Calculated properties

| crystal | space group | system | method | remark | result |
|---|---|---|---|---|---|
| TaPtGa | F-43m | Sn on Ga's site, in the growth that favours it most | r2SCAN with HSE06 band edges | further charges may be stable | charge-state +1 formation energy (EF at the VB maximum) -0.65 eV; charge-state 0 formation energy (EF at the VB maximum) 0.97 eV |
| rock-salt silver chloride | - | (110) slab, terminated by AgCl over AgCl | r2SCAN | - | surface energy 0.30 J/m^2 |
| AlTaO4 | Pbcn | Cl on O's site, site 8d at 0.23 0.19 0.08 | r2SCAN with HSE06 band edges | further charges may be stable | (+/0) defect level above the top of the valence band 4.42 eV; (+/0) defect level below the bottom of the conduction band 0.54 eV |
| BaB2Se6 | Cmce, #64 | H_i center, in the growth that favours it most | r2SCAN with HSE06 band edges | - | formation energy ΔEf with the Fermi level at the center of the bandgap 0.90 eV |
| La2O4 | C2/m, #12 | N_O center, site 4i at 0.43 0 0.57 | r2SCAN with HSE06 band edges | - | (+/0) defect level above the top of the valence band 1.96 eV; (+/0) defect level below the bottom of the conduction band 3.32 eV; (0/-) defect level above the top of the valence band 2.77 eV; (0/-) defect level below the bottom of the conduction band 2.50 eV |
| Zn2Sr2As3 | C2/m, #12 | C_As center, site 4i at 0.11 0 0.96, in the growth that favours it most | r2SCAN with HSE06 band edges | - | formation energy ΔEf with the Fermi level at the center of the bandgap 3.13 eV |
| yavapaiite-type BaGeP2O8 | C2/m, #12 | Va_O center, site 4i at 0.32 0 0.88 | r2SCAN with HSE06 band edges | further charges may be stable | zero-phonon transition energy for electron capture by the q = +2 defect 3.50 eV; reorganization energy for electron capture by the q = +2 defect 2.67 eV; average phonon energy for electron capture in charge state +2 38 meV; Huang–Rhys factor (lower bound) for electron capture in the +2 charge state 70.9; classical electron capture barrier for charge state +2 0.06 eV |
| AgCuIn2S4 | I-42m | (001) surface, ending in half a plane of AgCu over 2 S, from the bulk band edges | r2SCAN | - | ionization energy 5.07 eV |